{"formula": "bulk InSb (F-43m) in which 1.56% of the indium sites are occupied by cadmium (impurity density 2.3×10²⁰ cm⁻³)", "case": "periodic dopant array, charge state q = 0, cell fixed to the undoped r2SCAN+rVV10 lattice, no SOC", "xc": "DFT (r2SCAN)", "remark": "not checked against measurements", "number of delocalised holes introduced per dopant": 1}
{"formula": "Mg-doped InAlP2 (P-4m2, 1.4×10²¹ cm⁻³, 12.5% of In sites substituted)", "case": "chemically ordered alloy, periodic neutral impurities, r2SCAN lattice of the undoped host, spin-orbit coupling neglected", "xc": "TASK on r2SCAN geometries", "remark": "not checked against measurements", "number of delocalised holes introduced per dopant": 1}
{"formula": "GaAlAs2 (P-4m2) with Si on 1.56% of the As sites (3.4×10²⁰ cm⁻³)", "case": "ordered alloy, periodic array of neutral dopants, at the undoped r2SCAN lattice, no spin-orbit coupling", "xc": "LAK on r2SCAN geometries", "remark": "not checked against measurements", "number of delocalised holes introduced per dopant": 1}
{"formula": "Cd-doped γ-InSe (space group R3m), 6.25% Cd on the In sublattice, 1.1×10²¹ cm⁻³", "case": "bulk layered, fixed cell of the undoped crystal (r2SCAN+rVV10), periodic neutral dopants, lower-half site (along z) with 3 Se and 1 In nearest neighbors, 3m site, SOC excluded", "xc": "TASK on r2SCAN+rVV10 geometries", "remark": "not checked against measurements; another form is close in energy, and other methods may prefer it", "number of delocalised holes introduced per dopant": 1}
{"formula": "bulk InSb (F-43m) in which 6.25% of the antimony sites are occupied by carbon (impurity density 9.0×10²⁰ cm⁻³)", "case": "periodic dopant array, charge state q = 0, cell fixed to the undoped r2SCAN+rVV10 lattice, no SOC", "xc": "LAK on r2SCAN geometries", "remark": "not checked against measurements", "number of delocalised holes introduced per dopant": 1}
{"formula": "ZnTe (F-43m) with As on 1.56% of the Te sites (2.8×10²⁰ cm⁻³)", "case": "periodic array of neutral dopants, at the undoped r2SCAN+rVV10 lattice, no spin-orbit coupling", "xc": "TASK on r2SCAN geometries", "remark": "not checked against measurements", "number of delocalised holes introduced per dopant": 1}
{"formula": "Ge (Fd-3m) with Mg on 0.781% of the Ge sites (3.4×10²⁰ cm⁻³)", "case": "periodic array of neutral dopants, at the undoped r2SCAN lattice, no spin-orbit coupling, conduction band edge taken at L", "xc": "TASK on r2SCAN geometries", "remark": "not checked against measurements", "number of delocalised holes introduced per dopant": 2}
{"formula": "bulk ZnTe (F-43m) in which 1.56% of the zinc sites are occupied by sodium (impurity density 2.8×10²⁰ cm⁻³)", "case": "periodic dopant array, charge state q = 0, cell fixed to the undoped r2SCAN+rVV10 lattice, no SOC", "xc": "TASK on r2SCAN geometries", "remark": "not checked against measurements", "number of delocalised holes introduced per dopant": 1}
{"formula": "bulk ZnSe (F-43m) in which 3.12% of the selenium sites are occupied by arsenic (impurity density 6.9×10²⁰ cm⁻³)", "case": "periodic dopants in charge state q = 0, undoped lattice parameters from r2SCAN, w/o SOC", "xc": "TASK on r2SCAN geometries", "remark": "not checked against measurements", "number of delocalised holes introduced per dopant": 1}
{"formula": "bulk GaSb (F-43m) in which Zn substitutes for 6.25% of the Ga (N_Zn = 1.1×10²¹ cm⁻³)", "case": "periodic dopant array, charge state q = 0, cell fixed to the undoped r2SCAN+rVV10 lattice, no SOC", "xc": "LAK on r2SCAN geometries", "remark": "not checked against measurements", "number of delocalised holes introduced per dopant": 1}
{"formula": "zinc-blende SiC (3C, F-43m) containing 7.6×10²⁰ Be atoms/cm³ in place of 1.56% of the Si atoms", "case": "neutral dopants in a periodic supercell, lattice constants fixed at the undoped r2SCAN values, 3m site symmetry, without SOC", "xc": "LAK on r2SCAN geometries", "remark": "not checked against measurements; another form is close in energy, and other methods may prefer it; one dopant per cell can't show mixed charge states", "number of delocalised holes introduced per dopant": 1}
{"formula": "bulk BP (F-43m) in which Be substitutes for 3.12% of the B (N_Be = 1.3×10²¹ cm⁻³)", "case": "periodic dopants in charge state q = 0, undoped lattice parameters from r2SCAN, w/o SOC", "xc": "DFT (r2SCAN)", "remark": "not checked against measurements", "number of delocalised holes introduced per dopant": 1}